Simulation summary

amorphous InGaZnO4, O atom (bonded to 1 In and 3 Zn; to 1 In and 2 Zn without the defect; 2.75 Å from the defect) at interstitial H (charge -1; as H on metal; nearest metals Zn at 1.6 Å, In at 1.9 Å, Zn at 2.6 Å, Ga at 3.0 Å and In at 3.3 Å) / r2SCAN (remark: not checked against measurements; a learned potential made the glass; usually not the lowest form at this charge; without the cell's charged background, about 0.2 eV higher per unit of positive charge; with the core hole its sign may differ) / initial-state O 1s binding-energy shift (relative to its element's mean in the defect-free film): -0.76 eV / initial-state O 1s binding-energy shift (relative to the same atom without the defect): -0.02 eV